Crystal, System, Theory, Remark, Result
the gas-phase reaction [La(SH)3]2 → 2 La(SH)3, -, ωB97M-V//PBE0-D3(BJ), not checked against measurements, dissociation enthalpy at 298 K 273.4 kJ/mol; Gibbs energy of reaction at 298 K and 1 bar 214 kJ/mol; Gibbs energy of reaction at 500 K and 1 bar 172 kJ/mol; Gibbs energy of reaction at 700 K and 1 bar 130 kJ/mol
gas-phase reaction Ta2Cl10 → 2 TaCl5, -, RPBE//PBE0-D3(BJ), not checked against measurements, dissociation enthalpy at 298 K -26.8 kJ/mol
gas-phase reaction [Mg(SiH3)2]2 → 2 Mg(SiH3)2, -, ωB97M-V//PBE0-D3(BJ), not checked against measurements, dissociation enthalpy at 298 K 91.3 kJ/mol; Gibbs energy of reaction at 298 K and 1 bar 37 kJ/mol; Gibbs energy of reaction at 500 K and 1 bar -1 kJ/mol; Gibbs energy of reaction at 700 K and 1 bar -37 kJ/mol
gas-phase reaction [Be(OEt)2]2 → 2 Be(OEt)2, -, ωB97M(2)//PBE0-D3(BJ), not checked against measurements, dissociation enthalpy at 298 K 237.7 kJ/mol
gas-phase reaction [Y(OEt)3]2 → 2 Y(OEt)3, -, ωB97M-V//PBE0-D3(BJ), not checked against measurements, dissociation enthalpy at 298 K 273.4 kJ/mol; Gibbs energy of reaction at 298 K and 1 bar 194 kJ/mol; Gibbs energy of reaction at 500 K and 1 bar 138 kJ/mol; Gibbs energy of reaction at 700 K and 1 bar 83 kJ/mol
gas-phase reaction [Ag(iPr-amd)]2 → 2 Ag(iPr-amd), "iPr-amd: N,N'-diisopropylacetamidinato", ωB97M(2)//PBE0-D3(BJ), not checked against measurements, dissociation enthalpy at 298 K 320.5 kJ/mol
gas-phase reaction [AlCl2(OiPr)]2 → 2 AlCl2(OiPr), -, r2SCAN-D4//PBE0-D3(BJ), not checked against measurements, dissociation enthalpy at 298 K 307.2 kJ/mol
the gas-phase reaction [ZnH(OH)]2 → 2 ZnH(OH), -, PBE0-D3(BJ), not checked against measurements, dissociation enthalpy at 298 K 147.5 kJ/mol; reaction entropy at 298 K and 1 bar 157 J/(mol K)
gas-phase reaction [BeEt2]2 → 2 BeEt2, -, r2SCAN-D4//PBE0-D3(BJ), not checked against measurements, dissociation enthalpy at 298 K 110.0 kJ/mol
gas-phase reaction [Sc(OiPr)3]2 → 2 Sc(OiPr)3, -, r2SCAN-D4//PBE0-D3(BJ), not checked against measurements, dissociation enthalpy at 298 K 274.2 kJ/mol
gas-phase reaction [Ca(Me-amd)2]2 → 2 Ca(Me-amd)2, "Me-amd: N,N'-dimethylacetamidinato", r2SCAN-D4//PBE0-D3(BJ), not checked against measurements, dissociation enthalpy at 298 K 174.3 kJ/mol
gas-phase reaction W2Br10 → 2 WBr5, -, PBE0-D3(BJ), not checked against measurements; spin-orbit coupling is treated only roughly; a ground state's spin is unsure, dissociation enthalpy at 298 K 65.9 kJ/mol; reaction entropy at 298 K and 1 bar 203 J/(mol K)